Calculated properties

Calculations on an O vacancy with added NH near the interface of amorphous HfO2 on amorphous In2O3 (0.0 Å into the amorphous HfO2 from interface 1) with r²SCAN (remark: one site in one model; one charge is only metastable; the glass itself may hold the carrier; the passivant doesn't stay bonded at the defect; the defect moves or rebonds away from this site; a nearby site is lower; a lower state of another sort isn't counted; includes a wider rearrangement of the stack; its depth differs with its charge; the same calculation in HSE06 missed its lab check) yield a (+5/+4) charge transition level above the VBM of amorphous In2O3 of 1.25 eV.